Simulation summary

HfAlSe [P4/nmm, No. 129]; HSE06; volume per atom 19.2 Å³ per atom